Simulation summary

Mg3Y3Au2Cu (P31m, no. 157), neutral antisite Cu on the Mg sublattice (Cu_Mg), 27-atom cell / r2SCAN meta-GGA / density of states within about 0.4 eV of the Fermi level: 0.731 states/eV per atom
Rh3Al (P4/mbm), neutral Rh-on-Al antisite, 32-atom cell / DFT (PBEsol) / density of states within about 0.4 eV of the Fermi level: 0.893 states/eV per atom
Nb2Mn3Pt (R-3m, no. 166), Ni atom occupying a Pt lattice site (Ni_Pt), 1 in 4 / r²SCAN+rVV10 / density of states within about 0.4 eV of the Fermi level: 0.927 states/eV per atom
Sc3Sb2Te (P63/mmc, no. 194), neutral vacant Te site (Va_Te), 48-atom cell / r2SCAN meta-GGA / density of states within about 0.4 eV of the Fermi level: 0.436 states/eV per atom
SrRhPF (P4/nmm, no. 129), Sb atom occupying a P lattice site (Sb_P), 1 in 8 / r2SCAN meta-GGA / density of states within about 0.4 eV of the Fermi level: 0.400 states/eV per atom
YZrN2 (P4/mmm, no. 123), In atom occupying an Y lattice site (In_Y), 1 in 8 / HISS / density of states within about 0.4 eV of the Fermi level: 0.172 states/eV per atom
Ti2V2GeSi (P4mm, no. 99), Zr atom occupying a vanadium lattice site (Zr_V), 1 in 8 / r2SCAN meta-GGA / density of states within about 0.4 eV of the Fermi level: 0.599 states/eV per atom
Mg5Pt20Zn13Sn2 (C2/m), middle pair / BEEF-vdW / density of states within about 0.4 eV of the Fermi level: 0.227 states/eV per atom